Simulation summary

- amorphous-phase InGaZnO4, O atom (bonded to 2 In, 1 Ga and 1 Zn; 3.07 Å from the defect) at an O vacancy holding two H (charge +2; as one H on metal and a hydroxyl; the missing O was bonded to 1 Ga and 3 Zn; nearest metals Zn at 1.8 Å, Zn at 1.9 Å, Zn at 2.7 Å, Ga at 3.1 Å and In at 3.4 Å): LAK on r²SCAN geometries (remark: such values missed their lab check; a learned potential made the glass) C_Q (e²qQ/h) of ¹⁷O -1.31 MHz
- RuO(OH)* + H* -> RuO* + H2O* on Ru (0001): r²SCAN+rVV10//rev-vdW-DF2 (remark: the same calculation in rev-vdW-DF2 missed its lab check; the saddle is only one stage's, and another may be higher; DFT didn't follow the whole path; the saddle is mainly another motion than the bond's breaking) Ea relative to separately adsorbed reactants 1.23 eV
- clean (100) surface of MgO, O atom (bonded to C, and to Mg of the surface; one of 2 alike) of intact adsorbed CO2, coverage 0.71 per nm²: r²SCAN ΔSCF on r²SCAN+rVV10 geometries O 1s core ionization energy (relative to the vacuum level of the surface with no adsorbate, calibrated using one experimental peak) 536.12 eV, binding energy offset of the oxygen 1s photoemission peak from the substrate's own peak 2.25 eV, initial-state part of BE(O 1s) − BE(substrate O 1s) 1.47 eV, ΔBE_final(O 1s) vs. substrate peak 0.78 eV
- chlorine substituting for aluminum at the Σ9 (221)[1-10] symmetric tilt grain boundary in CsCl-type NiAl, one solute atom per 0.74 nm²: DFT (PBEsol) (remark: not checked against measurements) energy of the solute at its most stable segregation site minus that on a substitutional site in bulk NiAl -1.50 eV